HSE06 on r2SCAN geometries predicts that a Ga atom (bonded to 4 O; 3.29 Å from the defect) at an O vacancy holding two H (charge +2; as one H on metal and a hydroxyl; the missing O was bonded to 2 Ga and 1 Zn; nearest metals Ga at 1.7 Å, Zn at 2.0 Å, Ga at 2.5 Å, Zn at 2.9 Å and Ga at 3.1 Å) in gallium zinc oxide (amorphous, 2 Ga per 1 Zn) (remark: such values missed their lab check; a learned potential made the glass; includes a lasting rearrangement of the glass) has a quadrupole coupling C_Q of ⁷¹Ga of -16.4 MHz.